Calculated properties

According to PET-MAD, by classical dynamics at 300 K, BeAl2SnAs4 (I-4) (temperature: 1200) has a coefficient of linear thermal expansion (CLTE) at 300 K from MD simulations using a universal machine-learning potential of 7.1 ×10⁻⁶ K⁻¹.
At the PET-MAD, by classical dynamics at 300 K level, InZrPt₂ (P6₃/mmc) (temperature: 1600) shows a coefficient of linear thermal expansion (CLTE) at 300 K from MD simulations using a universal machine-learning potential of 11.4 ×10⁻⁶ K⁻¹.